Calculated properties

crystal  system  method  remark  forward activation barrier from the adsorbed reactant [eV]
bond scission of adsorbed CH3CHC(O)CHC that gives CH2CHC(O)CHC* and H* on ruthenium (0001)  -  optB88-vdW//rev-vdW-DF2  the same calculation in rev-vdW-DF2 missed its lab check  0.50
reaction Mo(CH2CHCH2)Cp(CO)2* → Mo(CH2CHCH)Cp(CO)2* + H* on Mo(110) precovered with 4.6 H per nm²  in-plane cell area 1.75 nm²  r²SCAN+rVV10//rev-vdW-DF2  the same calculation in rev-vdW-DF2 missed its lab check on clean surfaces' barriers; a bond is so stretched that an adsorbate may be little more than its pieces; an adsorbed state may be short-lived  0.59